{"formula": "KCd2Zn2P3", "sg": "R-3m", "xc": "r2SCAN", "wavelength (dip in reflectance) [nm]": 620, "reflectance (dip in reflectance) [%]": 31}
{"formula": "Ag5SnSe6", "sg": "C2/m", "xc": "r2SCAN", "wavelength (dip in reflectance) [nm]": 470, "reflectance (dip in reflectance) [%]": 23}
{"formula": "La2ScZn3", "sg": "P63/mmc", "xc": "r2SCAN", "wavelength (dip in reflectance) [nm]": 700, "reflectance (dip in reflectance) [%]": 65}
{"formula": "Zr3TiC2Se2", "sg": "P3m1", "xc": "r2SCAN", "wavelength (dip in reflectance) [nm]": 430, "reflectance (dip in reflectance) [%]": 31}
{"formula": "Y2Zn5Al3", "sg": "Ibam", "xc": "r2SCAN", "wavelength (dip in reflectance) [nm]": 600, "reflectance (dip in reflectance) [%]": 51}
{"formula": "DyMgIn", "sg": "P-62m", "xc": "r2SCAN", "wavelength (dip in reflectance) [nm]": 580, "reflectance (dip in reflectance) [%]": 58}
{"formula": "MnRuSi2", "sg": "P4/mmm", "xc": "r2SCAN", "wavelength (dip in reflectance) [nm]": 720, "reflectance (dip in reflectance) [%]": 31}
{"formula": "TaAgAl2", "sg": "P4/mmm", "xc": "r2SCAN", "wavelength (dip in reflectance) [nm]": 620, "reflectance (dip in reflectance) [%]": 43}
{"formula": "Y2Pt4AuGe3", "sg": "P-4m2", "xc": "r2SCAN", "wavelength (dip in reflectance) [nm]": 480, "reflectance (dip in reflectance) [%]": 39}
{"formula": "Sr3Mn2GaO9", "sg": "P-3m1", "xc": "r²SCAN+U", "wavelength (dip in reflectance) [nm]": 420, "reflectance (dip in reflectance) [%]": 17}
{"formula": "Sr2Pd3Ga", "sg": "P63/mmc", "xc": "r2SCAN", "wavelength (dip in reflectance) [nm]": 510, "reflectance (dip in reflectance) [%]": 45}
{"formula": "BaYZn4", "sg": "P6/mmm", "xc": "r2SCAN", "wavelength (dip in reflectance) [nm]": 430, "reflectance (dip in reflectance) [%]": 38}
{"formula": "HfSnAs2", "sg": "P-6m2", "xc": "r2SCAN", "wavelength (dip in reflectance) [nm]": 580, "reflectance (dip in reflectance) [%]": 49}
{"formula": "WCrRuPt", "sg": "Pmmm", "xc": "r2SCAN", "wavelength (dip in reflectance) [nm]": 430, "reflectance (dip in reflectance) [%]": 60}
{"formula": "Mg6IrBi2", "sg": "P-62m", "xc": "r2SCAN", "wavelength (dip in reflectance) [nm]": 420, "reflectance (dip in reflectance) [%]": 45}
{"formula": "RhPtIn4", "sg": "P4/mmm", "xc": "r2SCAN", "wavelength (dip in reflectance) [nm]": 440, "reflectance (dip in reflectance) [%]": 40}
{"formula": "Y2Pt4AgGa3", "sg": "P-4m2", "xc": "r2SCAN", "wavelength (dip in reflectance) [nm]": 420, "reflectance (dip in reflectance) [%]": 38}
{"formula": "Ba2MgSn3", "sg": "Cm", "xc": "r2SCAN", "wavelength (dip in reflectance) [nm]": 670, "reflectance (dip in reflectance) [%]": 43}
{"formula": "YGa2Ge", "sg": "P4/mmm", "xc": "r2SCAN", "wavelength (dip in reflectance) [nm]": 600, "reflectance (dip in reflectance) [%]": 67}
{"formula": "BaAuGa2Ge", "sg": "P4mm", "xc": "r2SCAN", "wavelength (dip in reflectance) [nm]": 460, "reflectance (dip in reflectance) [%]": 49}
{"formula": "Ta2Pt9Al", "sg": "P4/mmm", "xc": "r2SCAN", "wavelength (dip in reflectance) [nm]": 700, "reflectance (dip in reflectance) [%]": 51}
{"formula": "Ca2RhSi", "sg": "R3m", "xc": "r²SCAN+rVV10", "wavelength (dip in reflectance) [nm]": 510, "reflectance (dip in reflectance) [%]": 39}
{"formula": "AgS", "sg": "Cmcm", "xc": "r2SCAN", "wavelength (dip in reflectance) [nm]": 530, "reflectance (dip in reflectance) [%]": 10}
{"formula": "Pd2AgSb", "sg": "Fm-3m", "xc": "r2SCAN", "wavelength (dip in reflectance) [nm]": 610, "reflectance (dip in reflectance) [%]": 32}
{"formula": "Ba9Ge3N2", "sg": "P-3m1", "xc": "r2SCAN", "wavelength (dip in reflectance) [nm]": 460, "reflectance (dip in reflectance) [%]": 37}
{"formula": "PrRuSi", "sg": "P4/nmm", "xc": "r2SCAN", "wavelength (dip in reflectance) [nm]": 650, "reflectance (dip in reflectance) [%]": 41}
{"formula": "HfZrCN", "sg": "R3m", "xc": "r2SCAN", "wavelength (dip in reflectance) [nm]": 500, "reflectance (dip in reflectance) [%]": 16}
{"formula": "PtAuGa4", "sg": "P4/mmm", "xc": "r2SCAN", "wavelength (dip in reflectance) [nm]": 480, "reflectance (dip in reflectance) [%]": 45}
{"formula": "NiPtZnIn", "sg": "F-43m", "xc": "r2SCAN", "wavelength (dip in reflectance) [nm]": 640, "reflectance (dip in reflectance) [%]": 43}
{"formula": "CaGa2Al4", "sg": "Cmmm", "xc": "r2SCAN", "wavelength (dip in reflectance) [nm]": 590, "reflectance (dip in reflectance) [%]": 64}
{"formula": "SrIrBN", "sg": "P4/nmm", "xc": "r2SCAN", "wavelength (dip in reflectance) [nm]": 660, "reflectance (dip in reflectance) [%]": 50}
{"formula": "PaSiB", "sg": "P-6m2", "xc": "r2SCAN", "wavelength (dip in reflectance) [nm]": 410, "reflectance (dip in reflectance) [%]": 41}